crystal & symmetry & functional & E_g^HSE06 [eV] \\
\hline
ZnMn4S5 & R3m & DFT-HSE06 & 3.30 \\